{"compound": "trigonal Ga4 O9 V2", "space_group": "#165", "system": "at 600 K", "method": "r2SCAN+U", "frequency below which heat is carried (50%) [cm-1]": 82, "frequency below which heat is carried (90%) [cm-1]": 227}
{"compound": "monoclinic In4 S2 Se3", "space_group": "#12", "system": "at 300 K", "method": "r2SCAN+rVV10", "frequency below which heat is carried (50%) [cm-1]": 37, "frequency below which heat is carried (90%) [cm-1]": 105}
{"compound": "monoclinic Se2 Te1", "space_group": "#5", "system": "at 600 K", "method": "r2SCAN+rVV10", "frequency below which heat is carried (50%) [cm-1]": 34, "frequency below which heat is carried (90%) [cm-1]": 66}
{"compound": "triclinic Co(VO)2(PO4)2·4H2O", "space_group": "#2", "system": "at 300 K", "method": "r2SCAN+U", "frequency below which heat is carried (50%) [cm-1]": 77, "frequency below which heat is carried (90%) [cm-1]": 326}
{"compound": "monoclinic As3 Sb1 Si2 Zn2", "space_group": "#5", "system": "at 300 K", "method": "r²SCAN", "frequency below which heat is carried (50%) [cm-1]": 45, "frequency below which heat is carried (90%) [cm-1]": 97}
{"compound": "WMoTe2Se2", "space_group": "P3m1", "system": "at 300 K", "method": "r2SCAN+rVV10", "frequency below which heat is carried (50%) [cm-1]": 55, "frequency below which heat is carried (90%) [cm-1]": 101}
{"compound": "tetragonal Cr1 Ga1 Mo1 O6", "space_group": "#102", "system": "at 600 K", "method": "r2SCAN+U", "frequency below which heat is carried (50%) [cm-1]": 87, "frequency below which heat is carried (90%) [cm-1]": 244}
{"compound": "monoclinic Mn2 O8 Sn1 Sr2", "space_group": "#12", "system": "at 300 K", "method": "r2SCAN+U", "frequency below which heat is carried (50%) [cm-1]": 68, "frequency below which heat is carried (90%) [cm-1]": 184}
{"compound": "SrCaTeSe", "space_group": "R3m", "system": "at 300 K", "method": "r2SCAN+rVV10", "frequency below which heat is carried (50%) [cm-1]": 58, "frequency below which heat is carried (90%) [cm-1]": 112}
{"compound": "calcite-type GaBO3", "space_group": "R-3c", "system": "at 600 K", "method": "r²SCAN", "frequency below which heat is carried (50%) [cm-1]": 130, "frequency below which heat is carried (90%) [cm-1]": 334}
{"compound": "RbNb2PS10", "space_group": "Pc", "system": "at 300 K", "method": "r²SCAN", "frequency below which heat is carried (50%) [cm-1]": 66, "frequency below which heat is carried (90%) [cm-1]": 240}
{"compound": "monoclinic Ag1 F6 Mg1 Ni1", "space_group": "#15", "system": "at 300 K", "method": "r2SCAN+U", "frequency below which heat is carried (50%) [cm-1]": 63, "frequency below which heat is carried (90%) [cm-1]": 169}
{"compound": "monoclinic N3 Ru1 Sr1", "space_group": "#10", "system": "at 600 K", "method": "r²SCAN", "frequency below which heat is carried (50%) [cm-1]": 57, "frequency below which heat is carried (90%) [cm-1]": 210}
{"compound": "triclinic As2 F12 Mg1", "space_group": "#2", "system": "at 300 K", "method": "r2SCAN+rVV10", "frequency below which heat is carried (50%) [cm-1]": 50, "frequency below which heat is carried (90%) [cm-1]": 147}
{"compound": "rock-salt HfN", "space_group": "#225", "system": "at 300 K", "method": "r²SCAN", "frequency below which heat is carried (50%) [cm-1]": 98, "frequency below which heat is carried (90%) [cm-1]": 140}
{"compound": "triclinic As1 Ga1 S3 Se1", "space_group": "#1", "system": "at 600 K", "method": "r2SCAN+rVV10", "frequency below which heat is carried (50%) [cm-1]": 40, "frequency below which heat is carried (90%) [cm-1]": 96}
{"compound": "Sb3O4F", "space_group": "P21/c", "system": "at 600 K", "method": "r²SCAN", "frequency below which heat is carried (50%) [cm-1]": 30, "frequency below which heat is carried (90%) [cm-1]": 227}
{"compound": "NiAs-type TiS", "system": "at 300 K", "method": "r²SCAN", "frequency below which heat is carried (50%) [cm-1]": 113, "frequency below which heat is carried (90%) [cm-1]": 214}
{"compound": "tetragonal ordered CaTe0.2Se0.8", "space_group": "#87", "system": "at 300 K", "method": "r2SCAN+rVV10", "frequency below which heat is carried (50%) [cm-1]": 59, "frequency below which heat is carried (90%) [cm-1]": 120}
{"compound": "monoclinic Ga2 O7 Si2", "space_group": "#14", "system": "at 300 K", "method": "r²SCAN", "frequency below which heat is carried (50%) [cm-1]": 66, "frequency below which heat is carried (90%) [cm-1]": 165}
{"compound": "rhombohedral B3 Ba3 Ga1 O9", "space_group": "#148", "system": "at 300 K", "method": "r²SCAN", "frequency below which heat is carried (50%) [cm-1]": 51, "frequency below which heat is carried (90%) [cm-1]": 107}
{"compound": "NaNiH3", "space_group": "Pm-3m", "system": "at 600 K", "method": "r²SCAN", "frequency below which heat is carried (50%) [cm-1]": 154, "frequency below which heat is carried (90%) [cm-1]": 243}
{"compound": "rhombohedral Al1 Co5 O8", "space_group": "#166", "system": "at 600 K", "method": "r2SCAN+U", "frequency below which heat is carried (50%) [cm-1]": 102, "frequency below which heat is carried (90%) [cm-1]": 279}
{"compound": "Zr3Pd4Bi4", "space_group": "I-42m", "system": "at 300 K", "method": "r²SCAN", "frequency below which heat is carried (50%) [cm-1]": 32, "frequency below which heat is carried (90%) [cm-1]": 69}